Computed values

SevenNet-0 (machine-learned potential) predicts that Li₄Ag₄SO₃ in No. 44 has a transverse speed of sound in a polycrystal of 1.502 km/s and an elastic Debye temperature of 200.2 K.
PBE predicts that N substituting for O (next to 1 Cd, 1 Mg and 2 Zn) in MgCdZnO3 in Cmc21 (16.7% N) has a lattice constant a of 3.384 Å, a lattice constant b of 18.33 Å, a lattice constant c of 5.292 Å, a mean distance from the doped site to its 4 nearest neighbours of 2.087 Å and a change in volume per atom of 0.339 %.